Computed values

Formula  System  Method  Remark  ΔEB(In 1s, initial state) with respect to the pristine-film In average [eV]  ΔEB(In 1s, initial state) with respect to the same site in the defect-free cell [eV]
amorphous In-Ga-Zn oxide (In:Ga:Zn = 10:1:1)  In atom (bonded to 6 O; 2.80 Å from the defect) at an O vacancy with one H 3.1 Å away (charge -1; as H on metal; the missing O was bonded to 4 In; the metals nearest to the vacant site are In at 1.7 Å, In at 1.9 Å, In at 2.2 Å, In at 3.1 Å and In at 3.7 Å)  r2SCAN meta-GGA  not checked against measurements; a learned potential made the glass; it may ionize in a larger cell; metals trap two of the electrons, and in HSE06 such forms are almost never as stable as charge +1; without the cell's charged background, about 0.2 eV higher per unit of positive charge; with the core hole its sign may differ  -0.14  0.23
amorphous In-Zn oxide (In:Zn = 1:2)  In atom (bonded to 5 O; 3.35 Å from the defect) at an O vacancy holding one H (charge -1; as H on metal; the missing O was bonded to 5 Zn; nearest metals Zn at 1.8 Å, Zn at 1.9 Å, Zn at 2.1 Å, Zn at 2.2 Å and Zn at 2.3 Å)  r2SCAN meta-GGA  not checked against measurements; a learned potential made the glass; it may ionize in a larger cell; metals trap two of the electrons, and in HSE06 such forms are almost never as stable as charge +1; without the cell's charged background, about 0.2 eV higher per unit of positive charge; with the core hole its sign may differ  -0.03  -0.04
amorphous indium-gallium oxide (1:1 In:Ga)  In atom (neighbours O at 2.09, 2.11, 2.25 and 2.35 Å; H at 1.73 Å; nearest metal In at 3.15 Å; 1.73 Å from the defect) at an O vacancy with one H 2.5 Å away (charge -1; as H on metal; the missing O was bonded to 3 In; the metals nearest to the vacant site are In at 1.6 Å, In at 1.9 Å, In at 2.2 Å, Ga at 3.2 Å and In at 3.5 Å)  r2SCAN meta-GGA  not checked against measurements; a learned potential made the glass; metals trap two of the electrons, and in HSE06 such forms are almost never as stable as charge +1; without the cell's charged background, about 0.2 eV higher per unit of positive charge; with the core hole its sign may differ  0.00  -0.01